{"formula": "As2Be2Ca", "sg": "P-3m1", "xc": "r2SCAN meta-GGA", "r2SCAN gap without the coupling [eV]": 0.97}
{"formula": "Ca2TbUO6", "sg": "R3", "xc": "r2SCAN+U shifted to the HSE06 gap", "refractive index at long wavelengths": 1.93, "electronic permittivity": 3.72, "refractive index at 589 nm": 1.97, "birefringence at long wavelengths": 0.017, "birefringence at 589 nm": 0.017, "Abbe number": 37}
{"formula": "Pt2Cu3Au2", "sg": "C2/m", "xc": "r2SCAN meta-GGA", "bulk modulus [GPa]": 183}
{"formula": "HfO6Ra2Sn", "sg": "Fm-3m", "xc": "r2SCAN meta-GGA", "nearest neighbours (Hf–O) [Å]": 2.10, "nearest neighbours (Sn–O) [Å]": 2.10, "nearest neighbours (Ra–O) [Å]": 2.97}
{"formula": "BaGe2MgRu2", "sg": "P4mm", "xc": "r2SCAN meta-GGA", "absorption of a small sphere in water (400 to 700 nm) [μm²/μm³]": 17, "absorption of a small sphere in water (700 to 1350 nm) [μm²/μm³]": 6.6}
{"formula": "BaMgPt", "sg": "P4/nmm", "xc": "r2SCAN meta-GGA", "plasma frequency [eV]": 3.21, "rms Fermi velocity [×10⁵ m/s]": 6.29, "resistivity times mean free path [×10⁻¹⁶ Ω m²]": 31.4, "lowest plasma frequency [eV]": 2.43, "highest plasma frequency [eV]": 3.54, "resistivity times mean free path along best axis [×10⁻¹⁶ Ω m²]": 26.7}
{"formula": "Dy2Rb3S6Tm", "sg": "C2/m", "xc": "r2SCAN+rVV10", "electron density of states mass [m_e]": 1.3, "effective density of conduction states at 300 K [per cm³]": 3.8e+19, "distance to the next conduction band [eV]": 0.51, "hole mass [m_e]": 0.89, "hole density of states mass [m_e]": 1.7, "effective density of valence states at 300 K [per cm³]": 5.8e+19}
{"formula": "AuCu2Si", "sg": "Pmm2", "xc": "r2SCAN meta-GGA", "interband ε2 (0.5 eV)": 27, "interband ε2 (0.75 eV)": 27, "interband ε2 (1 eV)": 29, "interband ε2 (1.25 eV)": 36, "interband ε2 (1.5 eV)": 31, "interband ε2 (2 eV)": 13}
{"formula": "AuSe3SnY", "sg": "Pnma", "xc": "r2SCAN+rVV10", "mean Bader basin volume (Y) [Å³]": 15.3, "mean Bader basin volume (Au) [Å³]": 27.0, "mean Bader basin volume (Sn) [Å³]": 22.7, "mean Bader basin volume (Se) [Å³]": 30.9}
{"formula": "InTeS", "sg": "Cmcm", "xc": "r2SCAN+rVV10", "interband ε2 (0.5 eV)": 1.5, "interband ε2 (0.75 eV)": 1.3, "interband ε2 (1 eV)": 1.8, "interband ε2 (1.25 eV)": 2.2, "interband ε2 (1.5 eV)": 2.7, "interband ε2 (2 eV)": 5.3}
{"formula": "K2AgMnBr6", "sg": "C2/m", "xc": "r2SCAN+U+rVV10", "site moments (Ag) [μB]": -0.18, "site moments (Mn) [μB]": 4.28}
{"formula": "(NH4)2H2P2O6", "sg": "Pccn", "xc": "r2SCAN+rVV10", "electrons per atom (filled shells, N 2p)": 4.2, "band centre from the valence band top (filled shells, N 2p) [eV]": -7.02, "electrons per atom (filled shells, H 1s)": 0.4, "band centre from the valence band top (filled shells, H 1s) [eV]": -7.23, "electrons per atom (filled shells, P 3p)": 1.5, "band centre from the valence band top (filled shells, P 3p) [eV]": -5.27}
{"formula": "PbRb4S12U3", "sg": "Im-3m", "xc": "r2SCAN+rVV10", "energy of formation [eV/atom]": -1.36}
{"formula": "CePO4 (cerous phosphate)", "sg": "P2_1/c", "xc": "r2SCAN+U", "elastic constant (C11) [GPa]": 257, "elastic constant (C12) [GPa]": 74.2, "elastic constant (C13) [GPa]": 72.8, "elastic constant (C22) [GPa]": 209, "elastic constant (C23) [GPa]": 74.3, "elastic constant (C33) [GPa]": 186}
{"formula": "Ag2Mg4Rh", "sg": "R-3m", "xc": "r2SCAN meta-GGA", "width of hyperbolic range [eV]": 0.00, "mean interband ε2 from 800 to 2500 nm": 30}
{"formula": "CaHfZnSb3", "sg": "P21/m", "xc": "r2SCAN+rVV10", "quadrupole coupling size (Hf) [MHz]": 608, "highest NQR line (Hf) [MHz]": 125, "field gradient Vzz (Zn) [×10²¹ V/m²]": 2.07, "field gradient's asymmetry (Zn)": 0.71, "quadrupole coupling size (Zn) [MHz]": 6.09, "highest NQR line (Zn) [MHz]": 1.69}
{"formula": "KAuPSeS2", "sg": "C2/m", "xc": "r2SCAN+rVV10", "energy of formation [eV/atom]": -0.64}
{"formula": "AuNi14Rh", "sg": "Amm2", "xc": "r2SCAN meta-GGA", "states at the Fermi level per eV per atom of its element (Ni 3d)": 0.91, "states at the Fermi level per eV per atom of its element (Rh 4d)": 0.75, "states at the Fermi level per eV per atom of its element (Au 5d)": 0.19}
{"formula": "BCaPd2Pt", "sg": "P4mm", "xc": "r2SCAN meta-GGA", "energy of formation [eV/atom]": -0.67}
{"formula": "LiMg2ScSe4", "sg": "P2/m", "xc": "r2SCAN meta-GGA", "nearest neighbours (Li–Se) [Å]": 2.68, "nearest neighbours (Sc–Se) [Å]": 2.69, "nearest neighbours (Mg–Se) [Å]": 2.71}
{"formula": "Ba2Mg3Sr", "sg": "P4/mmm", "xc": "r2SCAN meta-GGA", "calculated band gap [eV]": 0.00}
{"formula": "AgGaY2", "sg": "Fm-3m", "xc": "r2SCAN meta-GGA", "colour CIELAB (L*)": 74, "colour CIELAB (a*)": 4, "colour CIELAB (b*)": -1, "colour CIELAB (C*)": 4}
{"formula": "Al3In2SnSr5", "sg": "P-6m2", "xc": "r2SCAN meta-GGA", "wavelength (dip in reflectance) [nm]": 400, "reflectance (dip in reflectance) [%]": 49}
{"formula": "CoO7Sr3Ta", "sg": "Fmm2", "xc": "r2SCAN+U", "energy of formation [eV/atom]": -2.88}